Simulation summary

| Crystal | Space group | System | Functional | Result |
|---|---|---|---|---|
| tetragonal ordered Ge2.5Si0.5N4 | I-4 | neutral oxygen interstitial, 28-atom cell | mBJ | theoretical width of the largest electronic gap close to EF 3.348 eV; theoretical highest occupied to lowest unoccupied eigenvalue gap 3.348 eV |
| orthorhombic TiHf2N3 | Immm | (001) surface plane, 14.0 Å film | GGA-PBEsol | specific surface energy 3.15 J/m² |